DFT results

Crystal; System; Functional; Bader charge of C (ground state) [e]
clean Cu(111); "C atom (bonded to 2 H, N and C; one of 2 alike) of intact adsorbed HNEt2, coverage = 1.14/nm2"; r²SCAN on r²SCAN+rVV10 geometries; 0.32